Simulation summary

HSE06-D3(BJ)//r2SCAN+rVV10 predicts that the reaction O-H* + O-Sn(NMe2)3* → (O)2Sn(NMe2)2* + HNMe2 (later ligand exchange; following O-H* + Sn(NMe2)4 → O-Sn(NMe2)3* + HNMe2; the grafted Sn is bonded to one O of the surface) on a-SiO₂ with 4.1 OH/nm² (periodic surface cell, 1.45 nm²) (remark: r2SCAN+rVV10 missed its lab check on barriers; one patch of a glass that a learned potential made) has an activation barrier of 0.47 eV, an energy barrier of the reverse surface reaction, from adsorbed products of 0.81 eV and an overall reaction barrier, maximum energy rise from any state to a subsequent state, including product desorption of 0.82 eV.